Simulation summary

- Pd$_{2}$Pt$_{3}$Ga intermetallic in #12: DFT (r2SCAN) plasma frequency 4.68 eV, rms Fermi velocity 3.61 ×10⁵ m/s, resistivity times mean free path 9.48 ×10⁻¹⁶ Ω m², lowest plasma frequency 3.61 eV, highest plasma frequency 5.24 eV, resistivity times mean free path along best axis 7.77 ×10⁻¹⁶ Ω m²
- Ca$_{2}$Pt$_{3}$Al intermetallic in #166: DFT (r2SCAN) permittivity at 633 nm (ε1) -9.7, permittivity at 633 nm (ε2) 20
- yttrium gold carbide (Y$_{4}$AuC$_{2}$) in #63: DFT (r2SCAN) states at the Fermi level 0.47 per eV per atom
- NaLi2YAs2 in P-3m1: DFT (r2SCAN) mean electron effective mass 0.50 m_e